Computed values

Crystal; Space group; Case; Method; Result
LaYGa2O6; P4/mmm; -; r2SCAN; average volume per atom 11.3 Å³ per atom
ordered TlSe0.5S0.5; P4/mbm; (110) face; r2SCAN+rVV10; VBM depth below vacuum 4.76 eV